With ωB97M-V//r2SCAN+rVV10, we obtain for a full inhibitor layer of HCOOH (bound by HCOOH + OH* → CHO2* + H2O) on methylated amorphous SiO₂ with 2.8 Si-CH₃/nm² and 1.4 OH/nm² (model of SiOCH) (surface cell area 1.45 nm², 1.4 molecules nm⁻²) (remark: r2SCAN+rVV10 missed its lab check on layers' densities and losses; another form might fill its gaps; one patch of a glass that a learned potential made; the full layer is unfavourable at 200 °C and 100 Pa; the slab may have a lower form) a mean reaction energy per molecule of 0.25 eV and a reaction energy of putting back the most weakly held molecule of 0.47 eV.
With rev-vdW-DF2//r2SCAN+rVV10, we obtain for a full inhibitor layer of benzenethiol (bound by PhSH + OH* → C6H5S* + H2O) on non-crystalline HfO₂ with 6.7 surface OH groups per square nanometer (surface cell area 1.19 nm², 4.2 molecules nm⁻²) (remark: r2SCAN+rVV10 missed its lab check on layers' densities and losses; one patch of a glass that a learned potential made; the full layer is unfavourable at 200 °C and 100 Pa) a mean reaction energy per molecule of 0.04 eV and a reaction energy of putting back the most weakly held molecule of 0.38 eV.
Calculations on a full inhibitor layer of 3-hexyne (bound by hexyne → C6H9* + ½ H2) on bare Ru(0001) (1.57 nm² cell, 3.2 molecules per nm²) with rev-vdW-DF2//r2SCAN+rVV10 (remark: r2SCAN+rVV10 missed its lab check on layers' densities and losses) yield a mean reaction energy per molecule of -2.43 eV and a reaction energy of putting back the most weakly held molecule of -1.17 eV.
With RPBE//r2SCAN+rVV10, we obtain for a full inhibitor layer of thiophene (bound by thiophene → C4H3S* + ½ H2) on clean (111) facet of Cu (surface cell area 1.48 nm², 4.7 molecules nm⁻²) (remark: r2SCAN+rVV10 missed its lab check on layers' densities and losses; the full layer is unfavourable at 200 °C and 100 Pa) a mean reaction energy per molecule of 1.26 eV and a reaction energy of putting back the most weakly held molecule of 1.80 eV.
With rev-vdW-DF2//r2SCAN+rVV10, we obtain for a full inhibitor layer of methanethiol (bound by MeSH + OH* → CH3S* + H2O) on amorphous Al2O3 with 7.2 OH per nm² (1.11 nm² cell, 4.5 molecules per nm²) (remark: r2SCAN+rVV10 missed its lab check on layers' densities and losses; one patch of a glass that a learned potential made; the full layer is unfavourable at 200 °C and 100 Pa; the slab has a lower form) a mean reaction energy per molecule of 0.24 eV and a reaction energy of putting back the most weakly held molecule of 0.19 eV.